| compound | symmetry | functional | result |
|---|---|---|---|
| CuFe6Ga2Ge2Te6 | P-3m1, trigonal | r²SCAN | cell volume per atom 22 Å^3/atom |
| HgAl2SiAs4 | I-4, tetragonal | G0W0@r2SCAN (with r2SCAN's spin-orbit coupling added) | computed lowest direct energy gap at the G0W0 level including spin–orbit interaction 1.53 eV; computed G₀W₀+SOC gap difference E_g(direct) − E_g(fundamental) 0.00 eV |